We ran GW (G0W0@HSE06) on lead diselenide in Pnnm and found that its median energy of optical excitations is 4.294 eV. We ran PBEsol on magnesium sesquicarbide in C2/m and found that its median energy of optical excitations is 4.043 eV. We ran HSE06+BSE on cesium cyanide in R3m and found that its median energy of optical excitations is 9.500 eV. When Ba2Br2CNP in Cm is calculated with evGW0+BSE, the median energy of optical excitations is 7.531 eV. We ran EV93 on aluminum arsenide in P42/mnm and found that its median energy of optical excitations is 4.674 eV. When KCuC2 in P42/mmc is calculated with r2SCAN, the median energy of optical excitations is 4.262 eV. When AgCdCuS4Sn in I-4 is calculated with HSE06, the median energy of optical excitations is 5.486 eV. We ran HSE06 on ordered AlSb0.5As0.5 in Cmmm (3:3 superlattice) and found that its median energy of optical excitations is 4.734 eV. We ran r2SCANh on AlCu2GaS4 in P2221 (2:2 superlattice) and found that its median energy of optical excitations is 7.068 eV. When FPSrZn in P4/nmm is calculated with HSE06+BSE, the median energy of optical excitations is 4.860 eV. We ran HSEsol on ST12 silicon and found that its median energy of optical excitations is 3.595 eV. When AgSTl in P4/nmm is calculated with HSE06, the median energy of optical excitations is 4.423 eV. When BrClH2O2PbSr in P3m1 (2:2 superlattice) is calculated with r2SCAN, the median energy of optical excitations is 7.902 eV. When Al2LaO6Y in P4/mmm (2:2 superlattice) is calculated with GW (G0W0@HSE06), the median energy of optical excitations is 11.23 eV. When wurtzite-derived Mg2N3P is calculated with PBEsol, the median energy of optical excitations is 8.793 eV. We ran HSE06 on Ag2SSeTl2 in P4mm (1:1 superlattice) and found that its median energy of optical excitations is 4.099 eV.